DFT results

* orthorhombic TiRhSi₂ [Pnma, orthorhombic]: DFT (r2SCAN) density of states at the Fermi energy 0.46 per eV per atom
* CrRh2Ir [P4/mmm]: DFT (r2SCAN) average QTAIM charge of Cr 1.08 e, average QTAIM charge of Rh -0.25 e, average QTAIM charge of Ir -0.58 e